Computed values

## the gas-phase reaction TaCl4(NHMe) → TaHCl4 + HN=CH2
transition-state theory on r2SCAN-D4//PBE0-D3(BJ) results
remark: not checked against measurements; the saddle lies below the separated products
log10 of the high-pressure-limit unimolecular rate constant k∞ in s⁻¹ at 400 °C: -1.6

## the gas-phase reaction InMe2(NiPr2) → InHMe2 + iPrN=CMe2
transition-state theory on r2SCAN-D4//PBE0-D3(BJ) results
remark: not checked against measurements
log10 of the high-pressure-limit unimolecular rate constant k∞ in s⁻¹ at 200 °C: 1.5